| crystal | case | functional | remark | result |
|---|---|---|---|---|
| amorphous HfO2 film surface with an areal OH density of 6.7/nm² | reaction O-H* + acetone → O-(acetone·H)*, lateral cell area: 1.19 nm² | rev-vdW-DF2//r2SCAN+rVV10 | r2SCAN+rVV10 missed its lab check on barriers; a lower path may exist; one patch of a glass that a learned potential made | activation barrier from the adsorbed state 0.83 eV; ETS − E(separated reactants) -0.06 eV |
| clean W(110) | reaction Hf(MeCp)2Me2 → C14H19Hf* + H* (by C-H scission; Hf(MeCp)2Me2 = dimethylbis(methylcyclopentadienyl)hafnium) at a full inhibitor layer of acetylacetone (enol) (bound by Hacac → C5H7O2* + ½ H2; 2.7 per nm²), lateral cell area: 1.48 nm² | rev-vdW-DF2//r2SCAN+rVV10 | not checked against measurements; a product has no bond to the surface, and might desorb | reaction energy from the separated reactants to the adsorbed products 0.56 eV |
| amorphous SiO2 film surface with an areal OH density of 4.1/nm² | reaction Co(CO)3(NO) → Co(CO)2(NO)* + CO at a full inhibitor layer of (dimethylamino)trimethylsilane (bound by SiMe3(NMe2) + H* → SiC3H9* + C2H7N; 2.8 per nm²), less one molecule per cell,, 1.45 nm² slab cell, gas phase at 10 Pa | transition-state theory on rev-vdW-DF2//r2SCAN+rVV10 | not checked against measurements; from a constrained structure, not a true saddle; one patch of a glass that a learned potential made; the slab has a lower form; with estimated vibrations | log10(r_net / s⁻¹) per site at 150 °C, competing reactions neglected -13.1; log10(r_net / s⁻¹) per site at 250 °C, competing reactions neglected -10.5; log10(r_net / s⁻¹) per site at 350 °C, competing reactions neglected -8.7 |
| amorphous MoO3 with 4.1 OH per nm² (a model of molybdenum's native oxide), carrying the product of O-H* + Ru(dmpd)2 → O-Ru(dmpd)* + Hdmpd | H2 adsorbed, 1.46 nm² slab cell, gas phase at 10 Pa | transition-state theory on rev-vdW-DF2//r2SCAN+rVV10 | not checked against measurements; one patch of a glass that a learned potential made; the precursor's own reaction is doubtful | log10 θeq of the intact molecule at 250 °C, neglecting reactions -7.9 |
| clean Ru(0001) | reaction [C5H6O2]H* + Hf(OtBu)4 → [C5H6O2]Hf(OtBu)3* + tBuOH (Hf(OtBu)4 = tetrakis(tert-butoxo)hafnium) at a full inhibitor layer of acetylacetone (enol) (bound by Hacac → C5H7O2* + ½ H2; 2.5 per nm²), 1.57 nm² slab cell, gas phase at 10 Pa | transition-state theory on rev-vdW-DF2//r2SCAN+rVV10 | not checked against measurements; with estimated vibrations | log10(r_net / s⁻¹) per site at 150 °C, competing reactions neglected -5.4; log10(r_net / s⁻¹) per site at 250 °C, competing reactions neglected -5.2; log10(r_net / s⁻¹) per site at 350 °C, competing reactions neglected -5.2 |
| TiN(111), with a full layer of O in the places of the next N, and H on one O in three, carrying the product of Ru(chd)(CO)3 → Ru(chd)(CO)2* + CO | H2 adsorbed, 0.93 nm² slab cell, gas phase at 10 Pa | transition-state theory on optB88-vdW//r2SCAN+rVV10 | not checked against measurements | log10 θeq of the intact molecule at 250 °C, neglecting reactions -7.2 |
| clean Cu(111) | reaction Hf(NMe2)4 → Hf(NMe2)3* + NMe2* (Hf(NMe2)4 = tetrakis(dimethylamido)hafnium) at a full inhibitor layer of isopropanol (bound by iPrOH → C3H7O* + ½ H2; 3.4 per nm²), less one molecule per cell,, 1.48 nm² slab cell, gas phase at 10 Pa | transition-state theory on rev-vdW-DF2//r2SCAN+rVV10 | not checked against measurements; an unconfirmed saddle; the inhibitors move aside, over an unknown barrier; the product can fall back, so it assumes a further step that takes 1 s; with estimated vibrations | log10(r_net / s⁻¹) per site at 150 °C, competing reactions neglected -26.9; log10(r_net / s⁻¹) per site at 250 °C, competing reactions neglected -25.3; log10(r_net / s⁻¹) per site at 350 °C, competing reactions neglected -24.2 |
| model of the native oxide film on cobalt, wurtzite CoO(0001) with bridging OH at a surface density of 5.7 nm⁻² | MoO2Cl2 adsorbed on a full inhibitor layer of 3-hexyne (bound by hexyne + H* → C6H11*; 2.8 per nm²), 1.40 nm² slab cell, gas phase at 10 Pa | transition-state theory on HSE06-D3(BJ)//r2SCAN+rVV10 | not checked against measurements; with estimated vibrations | log10 θeq of the intact molecule at 400 °C, neglecting reactions -10.3 |
| hydroxylated rutile SnO2(110), with 4.7 terminal OH and 4.7 bridging OH per nm² | reaction O-H* + HfCl4 → O-HfCl3* + HCl at a full inhibitor layer of (dimethylamino)trimethylsilane (bound by SiMe3(NMe2) + H* → SiC3H9* + C2H7N; 2.3 per nm²), less one molecule per cell,, 1.29 nm² slab cell, gas phase at 10 Pa | transition-state theory on optB88-vdW//r2SCAN+rVV10 | not checked against measurements; an unconfirmed saddle; sensitive to the slab's thickness; with estimated vibrations | Arrhenius activation energy of the reaction from the adsorbed state at 250 °C 0.79 eV; log10 of the rate constant from the adsorbed state in s⁻¹ at 250 °C 5.5; log10 of the reverse rate constant in s⁻¹ at 250 °C 10.4; log10 γ (γ = reaction probability per collision) at 250 °C 0.0 |
| amorphous Si3N4 with 4.3 F and 4.3 NH per nm² | reaction Ru(dmbd)(CO)3 → RuC9H10O3* (in which the surface's Si-N bond parts; Ru(dmbd)(CO)3 = tricarbonyl(2,3-dimethylbutadiene)ruthenium), 1.16 nm² cell | r2SCAN+rVV10 | this method missed its lab check on barriers; its edge-sharing tetrahedra may be unusually reactive; one patch of a glass that a learned potential made; the slab has a lower form | activation barrier from the adsorbed state 2.05 eV; ETS − E(separated reactants) 1.25 eV |